Calculations on an O vacancy holding one H (charge 0; as H on metal; the missing O was bonded to 2 In and 1 Ga; nearest metals Ga at 2.0 Å, In at 2.1 Å, In at 2.2 Å, In at 3.2 Å and Zn at 3.3 Å) in amorphous In-Ga-Zn-O (In:Ga:Zn = 1:2:1) with HSE06 on r2SCAN geometries (remark: not checked against measurements; a learned potential made the glass; it may ionize in a larger cell; this form is never the stable one in HSE06) yield an RMS field spread σ$_B$ of the whole In, Ga and H EPR hyperfine pattern about its center of gravity of 426.3 mT, an rms width of the whole ESR spectrum from In, Ga and H hyperfine coupling with the dominant nucleus omitted of 117.4 mT and a spin-density participation ratio normalised to a cell of about 170 atoms of 0.041.
Calculations on an O atom (bonded to 2 In and 1 Ga; 3.88 Å from the defect) at an O vacancy (charge 0; the missing O was bonded to 4 In; nearest metals In at 1.8 Å, In at 1.9 Å, In at 2.4 Å, In at 2.5 Å and Ga at 3.5 Å) in In-Ga-O in the amorphous phase (In:Ga at. ratio 2:1) with r2SCAN (remark: such values missed their lab check; a learned potential made the glass; the sign means little, as η is near 1) yield an electric quadrupole coupling constant C_Q of the O-17 nucleus of 4.12 MHz and a quadrupolar asymmetry of 0.90.
Calculations on a C atom (in C6H17HfN3; bonded to 2 H and N, and to N of the surface) of reacted Hf(NMe2)4 (split into C6H17HfN3 (on N and Si), H (on N) and C2H6N (on Si)) on bare (10-10)-oriented β-Si$_3$N$_4$ surface (0.76 nm⁻² coverage) with HSE06 ΔSCF on r2SCAN+rVV10 geometries (remark: its lab check passed, but had no case like this; other products may be lower) yield a BE(C 1s) relative to E$_{vac}$ of the surface prior to adsorption (single-line experimental calibration) of 292.43 eV.
With r2SCAN+rVV10, we obtain for an isolated Pd adatom on Ti(0001) (remark: this method missed its lab check on barriers) a hopping barrier along the easiest diffusion direction of 0.150 eV.
Calculations on a 3-atom niobium cluster on oxygen-covered W(110) (1/2 monolayer, three-fold hollows, 2×1) (lowest-energy configuration found, surface reaction allowed) with RPBE (remark: the same calculation in r2SCAN+rVV10 missed its lab check; it reacts with the surface, and a lower structure may well be missing) yield a −E$_{form}$ per atom of the adsorbed cluster, relative to isolated adatoms (positive = stable) of 0.96 eV, an energy per atom relative to the bulk metal of -0.09 eV and a cluster binding energy per atom with respect to atoms in vacuum (> 0 if bound) of 6.47 eV.
With HSE06 on r2SCAN geometries, we obtain for a lattice C atom given an initial recoil energy in silicon carbide (P6$_3$mc, No. 186) (4H, one of the inequivalent sites, 4 bonds to Si, 192-atom cell, T = 0 K, recoil ~3° off [000-1], 3° off the vector to a bonded neighbor, impact parameter b = 0.1 Å for Si lying 1.9 Å ahead, E$_{PKA}$ = 97.2 eV, single run) (remark: not checked against measurements) a maximum potential energy along the trajectory relative to the perfect crystal of 71.78 eV.
Calculations on the reaction Hf(CH3)2Cp2* → Hf(CH3)2(Cp)* + (Cp)* on Hf/N-terminated HfN(100) with harmonic transition-state theory on optB88-vdW//rev-vdW-DF2 (remark: the same calculation in rev-vdW-DF2 missed its lab check on barriers; the saddle is mainly another motion than the bond's breaking) yield a log10 of the reverse rate constant in s⁻¹ at 300 °C, per site at unit coverages of -11.6 and a log10 of the fraction of gas-phase collisions with the surface that lead to reaction at 300 °C of -2.2.
Calculations on an O atom (bonded to 3 Ga; 3.98 Å from the defect) at an O vacancy holding two H (charge 0; as two H on metals; the missing O was bonded to 3 Ga; nearest metals Ga at 1.9 Å, Ga at 2.3 Å, Ga at 2.7 Å, Ga at 3.0 Å and Ga at 3.3 Å) in In-Ga-O in the amorphous phase (In:Ga at. ratio 1:2) with r2SCAN (remark: such values missed their lab check; a learned potential made the glass; includes a lasting rearrangement of the glass) yield an electric quadrupole coupling constant C_Q of the O-17 nucleus of 4.77 MHz and a quadrupolar asymmetry of 0.36.